First-principles data

Task: estimate the DFT-r2SCAN result for NdPtSe3 [Cmcm] (remark: 4f moments left out).
Answer: net spin moment 0.00 μ_B/atom

Q: What does DFT-r2SCAN give for a (100) slab of orthorhombic YSbS3 [No. 62]?
A: The γ_surf is 0.30 J/m2.

Task: estimate the r²SCAN+U result for orthorhombic lithium iron dioxide (LiFeO2) [No. 33].
Answer: frequency of the lowest Γ-point optical mode 131 cm-1

Task: estimate the strained cells' levels (r²SCAN, without spin-orbit coupling) result for rhombohedral Bi2PbTe4 [No. 166] (temperature: 600, bands: hse06, carriers: holes, doping: 19).
Answer: hole deformation potential 6.0 eV

Task: estimate the DFT-HSE06 result for InGaTe3Se2 [Cm].
Answer: calculated minimum direct band gap 1.16 eV

Task: estimate the DFT-HSE06 result for 2H-LiNbSe2 [P63/mmc].
Answer: HSE06 Fermi surface complexity factor for electrons 5.9, smallest principal electron effective mass (HSE06) 0.41 m_e, effective mass m* of electrons along the axis of largest mass from the HSE06 hybrid functional 0.62 m_e, smallest HSE06 direct gap between the first and second conduction bands near the band edge 0.57 eV, assured electron Fermi-surface complexity factor N_v*K* at the HSE06 level 5.9 and assured electron density-of-states effective mass (HSE06) 1.73 m_e

Q: What does r²SCAN+rVV10 give for orthorhombic ZnMgGe2As4 [No. 17]?
A: The ΔH_f is -0.27 eV per atom.

Q: What does r²SCAN+rVV10 give for a (0001) slab of trigonal Sn3PtSe4S4 [No. 164]?
A: The γ_surf is 0.15 J/m2.